With r2SCAN+rVV10, we obtain for a freestanding ZrO2 membrane with (-111) faces and 6 cation layers, derived from the monoclinic P21/c polymorph (with 2 H2O taken up on each face, doped with 1 Al for Zr and 1 interstitial H per 44 Å² cell, dopants in the second cation layer) (remark: this method missed its lab check) a dopant site energy relative to the mid-film position (negative = more stable) of -0.093 eV per Al.

With LDA on r2SCAN+rVV10 geometries, we obtain for a free-standing (111) slab of polar orthorhombic (Pca21) HfO2 with 6 cation layers (polar axis ∥ c, per 1×2 cell of 90 Å²: 2 OH⁻ on the positive face, 2 H⁺ on the negative face, 2 Al-for-Hf substitutions, 1 O vacancy, with Al in the surface cation layer at the positive end of the polarization) (remark: the same calculation in r2SCAN+rVV10 missed its lab check; includes a lasting rearrangement of the host) a dopant site energy relative to the mid-film position (negative = more stable) of -1.246 eV per Al.